Ag8Hg3RhSn4Te8Se8 (space group C2) by r2SCAN+rVV10 → ρ_calc 6.45 g/cm³, energy above the lowest-energy combination of other phases 104 meV per atom, atomization energy per atom 2.95 eV/atom, DOS at the Fermi level 0.10 per eV per atom
CrN2 (space group P63/mmc), (10-10) surface, no spin by r2SCAN → surface energy γ 3.10 J/m^2
Y3SbS6 (space group R-3) by r2SCAN+rVV10 → ρ_calc 3.81 g/cm³, energy above the lowest-energy combination of other phases 60 meV per atom, atomization energy per atom 5.26 eV/atom
tetragonal GeV2O6 (space group P42/mnm, tetragonal) by r2SCAN+U → E_form -2.28 eV/atom
tetragonal Al8Ga2As5P5 (space group P-4m2, tetragonal), Si-on-P substitution by r2SCAN, against HSE06's band edges → deepest defect level measured from the nearest band edge 0.36 eV, acceptor transition level relative to the valence band maximum 0.36 eV, classical barrier for nonradiative carrier capture 3.44 eV, peak position of the acceptor luminescence band 1.34 eV
monoclinic InSrNaO3 (space group C2/m, monoclinic) by r2SCAN → net magnetic moment μ 0.00 μ_B/atom
tetragonal AlGeSbO6 (space group P42nm, tetragonal) by r2SCAN → high-frequency dielectric constant ε∞ (r2SCAN) 3.79
karrooite (Ti2MgO5) (space group Cmcm, orthorhombic), neutral O vacancy by r2SCAN (remark: unsure) → change in total cell magnetization due to one vacancy 0.00 Bohr magnetons
monoclinic HgGeSiO5 (space group C2/c, monoclinic), (0 0 1) surface by r2SCAN → surface energy γ 0.84 J/m^2
rhombohedral AlF3 (space group R-3, rhombohedral), face: (0 0 1) by r2SCAN → area-averaged γ of the equilibrium crystal shape (ECS) 0.63 J/m^2, percentage area of the main crystallographic form in the equilibrium habit 61 %, Wulff shape flatness 1, degree of elongation of the equilibrium particle shape 1.13, sphericity of the Wulff shape 0.91, 5 nm particle formation energy -3.668 eV/atom
cubic Ga5Rb3As14 (space group P23, cubic) by HSE06 → computed smallest direct band-gap energy Eg,dir 0.77 eV
rhombohedral ScY3O6 (space group R-3, rhombohedral) by PBE0 → E_form -3.75 eV/atom